{"formula": "otherwise clean GaN(10-10)", "case": "band of the bend of GaH bonded to three N (mixed with the skeletal bend at NH bonded to three Ga; one mode per cell) at the reacting site before the step H* + H* → H2(g) (at two bonded surface atoms (Ga-H and N-H)), simulation cell of 1.3 nm²", "xc": "rev-vdW-DF2", "remark": "not checked against measurements", "infrared band strength per cell for out-of-plane polarisation [km/mol]": 5.5}